Simulation summary

Task: estimate the PBEsol result for orthorhombic Sr2CuF6 (Cmce).
Answer: largest single-site spin moment (m_max) 0.707 Bohr magnetons

Task: estimate the PBEsol+DMFT result for a neutral Mn vacancy in Cs3MnH5 (I4/mcm) (36-atom cell).
Answer: highest long-lived on-site d-electron moment in the paramagnetic (PM) phase 4.706 Bohr magnetons and largest instantaneous d-shell magnetic moment 4.737 Bohr magnetons

Task: estimate the r2SCAN+SOC result for tetragonal ZrIr5P (P4/mmm).
Answer: near-Fermi-level density of states (DOS, window half-width ≈ 0.4 eV) 0.550 states/eV per atom

Q: What does r2SCAN give for tetragonal TbAgTe2 (001) (P-42_1m) (9.4 Å thin film) (remark: not the ground state)?
A: The total magnetic moment per atom is 1.50 μB per atom.

Task: estimate the HSE03 result for the (11-20) surface of NbV2C2 (R-3m) (9.0 Å film) (remark: doubtful: it includes the strain energy of another functional's geometry).
Answer: surface energy σ 3.39 J m-2

Task: estimate the r2SCAN result for cubic MoMnFeAl (F-43m).
Answer: near-Fermi-level density of states (DOS, window half-width ≈ 0.4 eV) 0.473 states/eV per atom

Q: What does r2SCAN+rVV10 give for SrNiSi2 (R-3m)?
A: The cell volume per atom is 18.8 Å³/atom.

Q: What does HISS give for tetragonal MgAg2GeS4 (100) (I-4) (11.3 Å thin film)?
A: The ionization potential (IP) is 7.16 eV.

Task: estimate the OFR2 result for a neutral Hf vacancy (V_Hf) (site 3 of 3) in monoclinic Hf3TaNb3C7 (Cm) (42-site supercell).
Answer: near-Fermi-level density of states (DOS, window half-width ≈ 0.4 eV) 0.262 states/eV per atom

Task: estimate the HSE06 result for orthorhombic YSc2O4 (Cmcm).
Answer: near-Fermi-level density of states (DOS, window half-width ≈ 0.4 eV) 0.121 states/eV per atom

Task: estimate the HSE06 result for tetragonal NdRhSi3 (I4mm).
Answer: near-Fermi-level density of states (DOS, window half-width ≈ 0.2 eV) 0.260 states/eV per atom, spin polarization near the Fermi level -0.59 % and largest single-site spin moment (m_max) 3.029 Bohr magnetons

Task: estimate the r2SCAN result for a neutral Cd vacancy (V_Cd) in orthorhombic Ba2CdBi2 (Cmc2_1) (30-atom cell, μi = μi(pure element)).
Answer: energy of formation 1.78 eV